Calculated properties

As measured, SnHPO4 (P21/c) has a density of 4 g/cm³. SnHPO4 (tin(II) hydrogen phosphate) (No. 14) was studied in r²SCAN+rVV10, where its density ρ equals 4.06 g/cm³, its formation energy ΔEcp relative to the most competing phases equals -22 meV per atom and its cohesive energy equals 4.87 eV per atom.

Within r²SCAN, the point defect Ag_{i} in NaGaO2 (sodium gallate) (No. 61) is found to have an Eb of one added Ag atom of -3.63 eV, an effective volume of one added silver atom of 20.8 Å³ and a Δμ_tot of the cell upon incorporation of a single Ag atom of 0.00 μB.

Within HSE06, SrFe2(P2O7)2 (No. 2) is found to have a net magnetization of 0.00 μB per atom.

Within r²SCAN, Ca2Mg2As3 (No. 12) is found to have a density ρ of 3.54 g/cm³, a formation energy ΔEcp relative to the most competing phases of 45 meV per atom and a cohesive energy of 3.45 eV per atom.